Calculated properties

Au4Sn2BiSb (space group I4/mmm, #139) was studied in r2SCAN, where its width of hyperbolic range equals 0.00 eV and its mean interband ε2 from 800 to 2500 nm equals 36. Y2Rh3PtIn2 (space group P3m1, #156) was studied in r2SCAN, where its width of hyperbolic range equals 0.00 eV and its mean interband ε2 from 800 to 2500 nm equals 42. La2RhZn3 (space group Pmm2, #25) was studied in r2SCAN, where its width of hyperbolic range equals 0.00 eV and its mean interband ε2 from 800 to 2500 nm equals 54. La2Pt4ZnAl3 (space group P-4m2) was studied in r2SCAN, where its width of hyperbolic range equals 0.00 eV and its mean interband ε2 from 800 to 2500 nm equals 34. Within r2SCAN, Mg4Ag15Sn (space group P4/mmm, #123) is found to have a width of hyperbolic range of 0.00 eV and a mean interband ε2 from 800 to 2500 nm of 20. Within r2SCAN+rVV10, Y3Te2S (space group P-3m1, #164) is found to have a width of hyperbolic range of 0.00 eV and a mean interband ε2 from 800 to 2500 nm of 22. Within r2SCAN, Sr2Pd4BiAs3 (space group P-4m2) is found to have a width of hyperbolic range of 0.00 eV and a mean interband ε2 from 800 to 2500 nm of 36. Within r2SCAN, Ba2Sr2Sn15 (space group R-3m, #166) is found to have a width of hyperbolic range of 0.00 eV and a mean interband ε2 from 800 to 2500 nm of 57. Ca3Ni4Zn2 (space group C2/m, #12) was studied in r2SCAN, where its width of hyperbolic range equals 0.00 eV and its mean interband ε2 from 800 to 2500 nm equals 27. FeCo6Zn (space group P-6m2, #187) was studied in r2SCAN, where its width of hyperbolic range equals 0.00 eV and its mean interband ε2 from 800 to 2500 nm equals 46. HfMo5 (space group Cmmm, #65) was studied in r2SCAN, where its width of hyperbolic range equals 0.00 eV and its mean interband ε2 from 800 to 2500 nm equals 42. TaMo (space group Cmmm, #65) was studied in r2SCAN, where its width of hyperbolic range equals 0.00 eV and its mean interband ε2 from 800 to 2500 nm equals 30. Y4RuCu2Zn (space group R-3m, #166) was studied in r2SCAN, where its width of hyperbolic range equals 0.00 eV and its mean interband ε2 from 800 to 2500 nm equals 28. Sc3MgPd2 (space group P4/mmm, #123) was studied in r2SCAN, where its width of hyperbolic range equals 0.00 eV and its mean interband ε2 from 800 to 2500 nm equals 24. Ca3Ni2Si4 (space group C2/m, #12) was studied in r2SCAN, where its width of hyperbolic range equals 0.56 eV and its mean interband ε2 from 800 to 2500 nm equals 21. Within r2SCAN, HfZr6Zn2 (space group P-1, #2) is found to have a width of hyperbolic range of 0.00 eV and a mean interband ε2 from 800 to 2500 nm of 58.